Simulation summary

compound & space group & system & theory & remark & electron affinity [eV] \\
\hline
KCdBiCl6 & P312, trigonal & (11-20) slab, 10.4 Å thick film & AM05 & - & 3.77 \\
RbCl2F & P4/mmm, tetragonal & (110) slab, 16.8 Å thick film & r2SCAN+rVV10 & - & 3.66 \\
Ca2CrNbO6 & P2_1/c, monoclinic & (010) slab, 5.5 Å thick film & PBEsol & not the ground state & 2.86 \\
Li2SiO3 & Cmc2_1, orthorhombic & (110) slab, 14.0 Å thick film & PBEsol+D3(BJ) & - & 1.34 \\